Calculated properties

compound & case & method & remark & d_N-H [Å] & d_N-Si [Å] & surface–adsorbate N–Ga bond length [Å] \\
\hline
amorphous Si₃N₄ surface with 4.3 NH₂ and 4.3 NH groups per nm² & surface N atom (bonded to 2 H and Si, and to Ga of the adsorbate; 0.8 Å below the adsorbate-free surface's top heavy atom) beside intact adsorbed GaEt3, surface coverage 0.86 nm⁻² & r2SCAN+rVV10 & one small patch, and a learned potential made the glass; the surface is metastable, as it has a lower form & 1.02 & 1.80 & 2.15 \\